Simulation summary

At the r2SCAN level, the (110) surface of Ti2VGa (space group Fm-3m) shows a surface energy γ of 1.89 J/m^2.
At the r2SCAN+rVV10 level, rhombohedral Mg2Cr3VTe8 (space group R-3m, #166) shows an enthalpy of formation of -0.60 eV atom⁻¹.